Calculated properties

We ran PET-MAD-S 1.6 (machine-learned potential) on BiSbF6 in Amm2 (remark: doubtful: the cell and its end members may not have kept one structure) and found that its energy of mixing from BiF3 and SbF3 in the Cmcm structure is 9.824 meV/atom.